Computed values

Within DFT (r2SCAN), orthorhombic LaNi₂AsN in Cmcm, #63 is found to have a first moment of the normalized lanthanum partial phonon density of states of 127 cm⁻¹, a first moment of the normalized nickel partial phonon density of states of 170 cm⁻¹, a first moment of the normalized arsenic partial phonon density of states of 188 cm⁻¹ and a first moment of the normalized nitrogen partial phonon density of states of 370 cm⁻¹.